Calculated properties

surface-bound AlCl on the mixed Al/Ru-terminated (110) plane of RuAl, 1.01 nm² cell
functional: RPBE//rev-vdW-DF2
remark: not checked against measurements; at best metastable in rev-vdW-DF2; a forced packing, past saturation
mean adsorption energy per adsorbate (negative if bound) (12.8 per nm²): -1.53 eV

clean Rh(111), Al atom (in CH3Al; bonded to C, and to 3 Rh of the surface) of the adsorbed product of the step AlMe2* → AlMe* + Me* (earlier: AlMe3 monomer dissociates at its bond to Me), coverage 1.01 per nm²
functional: r2SCAN ΔSCF on r2SCAN+rVV10 geometries
remark: not checked against measurements; the product may have lower forms
core-level Al 2p3/2 binding-energy shift (relative to Al bonded to 3 C in gaseous AlMe3, after adding the adsorbate-free surface's work function): -2.06 eV
initial-state part of the Al 2p3/2 shift (relative to Al bonded to 3 C in gaseous AlMe3, after adding the adsorbate-free surface's work function): 1.41 eV
final-state (screening) part of the Al 2p3/2 shift (relative to Al bonded to 3 C in gaseous AlMe3, after adding the adsorbate-free surface's work function): -3.47 eV